First-principles data

| Formula | Space group | Functional | D_calc [g cm⁻³] | Formation energy with respect to competing phases [meV/atom] | Cohesive energy [eV/atom] |
|---|---|---|---|---|---|
| Li8Zn2As2Se3 | R-3m | r²SCAN+rVV10 | 3.62 | 18 | 3.12 |